First-principles data

[Stillinger-Weber (force field)] ordered Hg0.75Zn0.25S0.5Se0.5 (Cmm2): K_0 = 64 GPa
[PBEsol] ordered MgSe0.2Te0.8 (I-4m2): K_0 = 38 GPa
[PBEsol] ordered Mg0.6Zn0.4Se (I-4m2): K_0 = 54 GPa
[PBEsol] titanium molybdenum germanide (TiMoGe2) (Imm2): K_0 = 165 GPa
[PBEsol] tantalum molybdenum silicide (Ta3MoSi2) (Fmm2): K_0 = 233 GPa
[rVV10] MgGa2Se4 (R-3m): K_0 = 36 GPa
[PET-OMAD-S (machine-learned potential)] MgCdSn2P4 (I-4): K_0 = 59 GPa
[PET-OMat-S (machine-learned potential)] ordered Ge0.4375Sn0.5625 (P3m1): K_0 = 42 GPa
[MACE-MPA-0 (machine-learned potential)] copper carbide (Cu3C) (R-3c): K_0 = 83 GPa
[SevenNet-l3i5 (machine-learned potential)] intermetallic Pb5Sn3 (R3m): K_0 = 29 GPa
[PBEsol] Sc2AuAg3 (P4mm): K_0 = 112 GPa
[PET-OMAD-S (machine-learned potential)] barium strontium silicide (BaSrSi) (F-43m): K_0 = 22 GPa